Computed values

Calculations on P on Si's site next to a vacancy of Hf in HfSiO4 (space group I41/amd) (charge -1, atom: Hf with 7 O at 1.96 to 2.22 Å, 3.6 Å from the defect) with r²SCAN yield a Bader charge of Hf (ground state) of 2.71 e and a change in the Bader charge of Hf (from the perfect crystal) of -0.03 e.
Calculations on a surface Hf atom (bonded to 6 O, and to O of the adsorbate; 1.2 Å below the adsorbate-free surface's top heavy atom) beside intact adsorbed CoCp(CO)2 on clean (001) face of HfO2 in the monoclinic phase (coverage 0.95 per nm²) with r2SCAN on r2SCAN+rVV10 geometries (remark: the surface is metastable, as it has a lower form; a bond of the surface opens) yield a Bader charge of Hf (ground state) of 2.58 e.
With r2SCAN on r2SCAN+rVV10 geometries, we obtain for a Hf atom (bonded to 10 C and 2 Cl, and to 2 Co of the surface) of intact adsorbed HfCp2Cl2 on clean Co(0001) (coverage 1.19 per nm²) a Bader charge of Hf (ground state) of 2.01 e, a Bader charge of Hf (with the core hole, counting its charge) of 1.65 e, a local spin moment of Hf (ground state) of -0.09 μB, a local spin moment of Hf (with the core hole) of -0.13 μB and an adsorbate's gain of Bader electrons with the core hole (which overstates the charge transfer) of 1.06.
Calculations on a Hf atom (in C6H18HfN3; bonded to 2 N and 2 H, and to 2 Ge of the surface) of the adsorbed product of the step Hf(NMe2)3* → Hf(NMe2)2* + NMe2* (earlier: Hf(NMe2)4 dissociates at its bond to NMe2) on bare Ge(100) p(2×2) surface with tilted dimers (coverage 0.78 per nm²) with r2SCAN on r2SCAN+rVV10 geometries (remark: the product may have lower forms) yield a Bader charge of Hf (ground state) of 1.96 e.